Simulation summary

- Ge4Se7O [P1]: LAK (remark: doubtful: it includes the strain energy of another functional's geometry) energy of mixing ΔE$_{mix}$ (reference states: GeO$_{2}$ and GeSe$_{2}$, both in space group P41212) 41.49 meV atom⁻¹